Simulation summary

crystal & symmetry & theory & result \\
\hline
Ba$_{5}$V$_{5}$O$_{14}$ & C2 & r2SCAN+U shifted to the HSE06 gap & principal refractive index at 589 nm (axis inclined 23° to c) 2.78; real part of the refractive index for E ∥ b at 589 nm 2.85; refractive index for 589 nm light polarised at an angle of 23° to the a-axis 3.85 \\
Ba$_{2}$SrCaPt & P4/mmm & r²SCAN & average net Bader charge per Ba atom 0.95 e; average net Bader charge per Sr atom 1.06 e; average net Bader charge per Ca atom -1.02 e; average net Bader charge per Pt atom -1.94 e \\
Cu$_{2}$MnGa & Fm$\bar{3}$m & r²SCAN & E$_{form}$ -0.14 eV atom⁻¹ \\
Y$_{2}$NbRu$_{2}$ & Immm & r²SCAN & orbital-resolved DOS at E$_{F}$ for Y 4d (eV⁻¹ per Y atom) 0.58; orbital-resolved DOS at E$_{F}$ for Nb 4d (eV⁻¹ per Nb atom) 1.00; orbital-resolved DOS at E$_{F}$ for Ru 4d (eV⁻¹ per Ru atom) 0.53 \\
KAgCr$_{2}$O$_{7}$ & Pnma & r2SCAN shifted to the HSE06 gap & calculated E$_{onset}$ − E$_{g}$ 0.00 eV; direct absorption onset at α = 10 μm⁻¹ 2.52 eV; direct contribution to the absorption coefficient at 589 nm 0.00 per μm; theoretical maximum power conversion efficiency of a 0.5 μm thick solar cell from direct absorption 12.6 % \\
Gd$_{3}$Pt$_{2}$Tl$_{3}$ & P$\bar{6}$2m & r²SCAN & ω$_{p}$ 2.96 eV; Fermi velocity v$_{F}$ (rms) 3.90 ×10⁵ m/s; ρλ 24.6 ×10⁻¹⁶ Ω m²; lowest free-carrier plasma energy 2.30 eV; largest intraband plasma frequency 3.97 eV; ρλ along the most favorable axis 15.2 ×10⁻¹⁶ Ω m² \\
ScZr$_{7}$ & Immm & r²SCAN & E$_{form}$ 0.01 eV atom⁻¹ \\
RbCaMnCl$_{5}$ & C2/c & r2SCAN+U+rVV10 & V$_{zz}$(Rb) 4.50 ×10²¹ V/m²; electric field gradient asymmetry η at the rubidium nucleus 0.03; magnitude of the Rb quadrupole coupling constant 14.5 MHz; highest Rb NQR frequency 7.27 MHz; V$_{zz}$(Ca) -2.89 ×10²¹ V/m²; electric field gradient asymmetry η at the calcium nucleus 0.15 \\